Ba2CaWN4 (#59) | r2SCAN + spin-orbit coupling | valence spin splitting: 0.00 meV | valence spin splitting coefficient α: 0.00 eV Å | conduction spin splitting: 0.00 meV | conduction spin splitting coefficient α: 0.00 eV Å
RhAs2 (#14) | r2SCAN + spin-orbit coupling | valence spin splitting: 0.00 meV | valence spin splitting coefficient α: 0.00 eV Å | conduction spin splitting: 0.00 meV | conduction spin splitting coefficient α: 0.00 eV Å
K3As (P63/mmc) | r2SCAN + spin-orbit coupling | valence spin splitting: 0.00 meV | valence spin splitting coefficient α: 0.00 eV Å | conduction spin splitting: 0.00 meV | conduction spin splitting coefficient α: 0.00 eV Å
AgPO4 (C2/c) | r2SCAN + spin-orbit coupling | valence spin splitting: 0.00 meV | valence spin splitting coefficient α: 0.00 eV Å | conduction spin splitting: 0.00 meV | conduction spin splitting coefficient α: 0.00 eV Å
Cs4B2O5 (Cm) | r2SCAN + spin-orbit coupling | valence spin splitting: 0.00 meV | conduction spin splitting: 0.00 meV
Rb2LiRhBr6 (#164) | r2SCAN + spin-orbit coupling | valence spin splitting: 0.00 meV | valence spin splitting coefficient α: 0.00 eV Å | conduction spin splitting: 0.00 meV | conduction spin splitting coefficient α: 0.00 eV Å
CsAgTe (#187) | r2SCAN + spin-orbit coupling | valence spin splitting: 0.00 meV | conduction spin splitting: 0.00 meV
Pb4AtBr7 (#156) | r2SCAN + spin-orbit coupling | valence spin splitting: 0.00 meV | conduction spin splitting: 0.00 meV | conduction spin splitting coefficient α: 0.08 eV Å
AuSbO4 (#15) | r2SCAN + spin-orbit coupling | valence spin splitting: 0.00 meV | valence spin splitting coefficient α: 0.00 eV Å | conduction spin splitting: 0.00 meV | conduction spin splitting coefficient α: 0.00 eV Å
Ca3Al2N4 (#14) | r2SCAN + spin-orbit coupling | valence spin splitting: 0.00 meV | valence spin splitting coefficient α: 0.00 eV Å | conduction spin splitting: 0.00 meV | conduction spin splitting coefficient α: 0.00 eV Å
LiNO3·3H2O (#63) | r2SCAN + spin-orbit coupling | valence spin splitting: 0.00 meV | valence spin splitting coefficient α: 0.00 eV Å | conduction spin splitting: 0.00 meV | conduction spin splitting coefficient α: 0.00 eV Å
Ba2UO2(PO4)2 (P-1) | r2SCAN + spin-orbit coupling | valence spin splitting: 0.00 meV | valence spin splitting coefficient α: 0.00 eV Å | conduction spin splitting: 0.00 meV | conduction spin splitting coefficient α: 0.00 eV Å
Fr2Al2Sb2O7 (#164) | r2SCAN + spin-orbit coupling | valence spin splitting: 0.00 meV | valence spin splitting coefficient α: 0.00 eV Å | conduction spin splitting: 0.00 meV | conduction spin splitting coefficient α: 0.00 eV Å
C10H14N2O2S (P-1) | r2SCAN + spin-orbit coupling | valence spin splitting: 0.00 meV | valence spin splitting coefficient α: 0.00 eV Å | conduction spin splitting: 0.00 meV | conduction spin splitting coefficient α: 0.00 eV Å
SrIr2As2 (#154) | r2SCAN + spin-orbit coupling | valence spin splitting: 81 meV | conduction spin splitting: 130 meV
CsRbTlF3 (P21/m) | r2SCAN + spin-orbit coupling | valence spin splitting: 0.00 meV | valence spin splitting coefficient α: 0.00 eV Å | conduction spin splitting: 0.00 meV | conduction spin splitting coefficient α: 0.00 eV Å
Ca4N2S (#63) | r2SCAN + spin-orbit coupling | valence spin splitting: 0.00 meV | valence spin splitting coefficient α: 0.00 eV Å | conduction spin splitting: 0.00 meV | conduction spin splitting coefficient α: 0.00 eV Å
double perovskite Cs2NaScF6 | r2SCAN + spin-orbit coupling | valence spin splitting: 0.00 meV | valence spin splitting coefficient α: 0.00 eV Å | conduction split off energy: 0.025 eV | conduction spin splitting: 0.00 meV | conduction spin splitting coefficient α: 0.00 eV Å
vaterite-type YBO3 (C2/c) | r2SCAN + spin-orbit coupling | valence spin splitting: 0.00 meV | valence spin splitting coefficient α: 0.00 eV Å | conduction spin splitting: 0.00 meV | conduction spin splitting coefficient α: 0.00 eV Å
inverse spinel MgGa2O4 (#91) | r2SCAN + spin-orbit coupling | valence spin splitting: 0.00 meV | conduction spin splitting: 0.00 meV
Rb2Li2P2S6 (C2/m) | r2SCAN + spin-orbit coupling | valence spin splitting: 0.00 meV | valence spin splitting coefficient α: 0.00 eV Å | conduction spin splitting: 0.00 meV | conduction spin splitting coefficient α: 0.00 eV Å
RbTlB2Cl8 (#147) | r2SCAN + spin-orbit coupling | valence spin splitting: 0.00 meV | valence spin splitting coefficient α: 0.00 eV Å | conduction spin splitting: 0.00 meV | conduction spin splitting coefficient α: 0.00 eV Å
Ag3Sc(PO4)2 (#12) | r2SCAN + spin-orbit coupling | valence spin splitting: 0.00 meV | valence spin splitting coefficient α: 0.00 eV Å | conduction spin splitting: 0.00 meV | conduction spin splitting coefficient α: 0.00 eV Å
GeCl4 (P21/c) | r2SCAN + spin-orbit coupling | valence spin splitting: 0.00 meV | valence spin splitting coefficient α: 0.00 eV Å | conduction spin splitting: 0.00 meV | conduction spin splitting coefficient α: 0.00 eV Å
Cs3BS3 (#14) | r2SCAN + spin-orbit coupling | valence spin splitting: 0.00 meV | valence spin splitting coefficient α: 0.00 eV Å | conduction spin splitting: 0.00 meV | conduction spin splitting coefficient α: 0.00 eV Å
AlSBr (#29) | r2SCAN + spin-orbit coupling | valence spin splitting: 220 meV | conduction spin splitting: 0.00 meV
Rb2Pb2S3 (#15) | r2SCAN + spin-orbit coupling | valence spin splitting: 0.00 meV | valence spin splitting coefficient α: 0.00 eV Å | conduction spin splitting: 0.00 meV | conduction spin splitting coefficient α: 0.00 eV Å
NbTeSeI2 (C2/m) | r2SCAN + spin-orbit coupling | valence spin splitting: 0.00 meV | valence spin splitting coefficient α: 0.00 eV Å | conduction spin splitting: 0.00 meV | conduction spin splitting coefficient α: 0.00 eV Å
C8H16B2CaN4 (#68) | r2SCAN + spin-orbit coupling | valence spin splitting: 0.00 meV | valence spin splitting coefficient α: 0.00 eV Å | conduction spin splitting: 0.00 meV | conduction spin splitting coefficient α: 0.00 eV Å
SrTeF6 (#12) | r2SCAN + spin-orbit coupling | valence spin splitting: 0.00 meV | valence spin splitting coefficient α: 0.00 eV Å | conduction spin splitting: 0.00 meV | conduction spin splitting coefficient α: 0.00 eV Å
CdReO4I (#12) | r2SCAN + spin-orbit coupling | valence spin splitting: 0.00 meV | valence spin splitting coefficient α: 0.00 eV Å | conduction spin splitting: 0.00 meV | conduction spin splitting coefficient α: 0.00 eV Å
Na3Ag(NO3)4 (#155) | r2SCAN + spin-orbit coupling | valence spin splitting: 69 meV | valence spin splitting coefficient α: 0.23 eV Å | conduction spin splitting: 0.00 meV